When the gas-phase reaction GeMe3(acac) → GeMe2(acac) + Me (acac: acetylacetonato) is calculated with PBE0-D3(BJ), the Ge-C bond distance to the departing ligand in the reactant complex is 1.949 Å, the total Mayer-Wiberg bond order to the leaving ligand is 0.88, the relaxed force constant of the breaking bond is 255 N/m, the atoms-in-molecules (AIM) charge on the leaving ligand in the reactant is -0.40 e and the vertical bond dissociation energy, electronic energy only is 377 kJ/mol.

We ran PBE0-D3(BJ) on the gas-phase reaction GeMe3(iBu) → GeMe3 + iBu and found that its Ge-C bond distance to the departing ligand in the reactant complex is 1.965 Å, its total Mayer-Wiberg bond order to the leaving ligand is 0.89, its relaxed force constant of the breaking bond is 244 N/m, its atoms-in-molecules (AIM) charge on the leaving ligand in the reactant is -0.38 e and its vertical bond dissociation energy, electronic energy only is 362 kJ/mol.

We ran PBE0-D3(BJ) on the gas-phase reaction GeMe2(OMe)2 → GeMe(OMe)2 + Me and found that its Ge-C bond distance to the departing ligand in the reactant complex is 1.929 Å, its total Mayer-Wiberg bond order to the leaving ligand is 0.89, its relaxed force constant of the breaking bond is 274 N/m, its atoms-in-molecules (AIM) charge on the leaving ligand in the reactant is -0.35 e and its vertical bond dissociation energy, electronic energy only is 382 kJ/mol.